Calculated properties

- Rh<sub>4</sub>Cu(110) surface (space group I4/m, No. 87), 4.2 Å thick: r²SCAN+SOC near-Fermi-level density of states (DOS, window half-width ≈ 0.2 eV) 2.130 states/eV per atom
- CaLa, (110) film, about 10 Å thick ({100} on the underlying cubic axes), with Ba for the outermost Ca: optB88-vdW near-Fermi-level density of states (DOS, window half-width ≈ 0.2 eV) 1.549 states/eV per atom